Calculated properties

1. thermal atomic layer deposition of rhodium on Rh(111) from alternating pulses of Rh(EtCp)(cod) and H2O, doses: 10 Pa for 2 s then 100 Pa for 10 s, with 5 s purges, cod: 1,5-cyclooctadiene: a mean-field microkinetic model on rev-vdW-DF2 (worse than guessing on published processes) (remark: this model missed its lab check; the model has no sink for the precursor's carbon, so any that stays limits growth; no growth of Rh, with solid C favoured; that may be false, as this functional puts deposition too far uphill) net Rh growth per cycle (100 °C) 0.00 atoms/nm², net Rh growth per cycle (200 °C) 0.00 atoms/nm², net Rh growth per cycle (300 °C) 0.00 atoms/nm²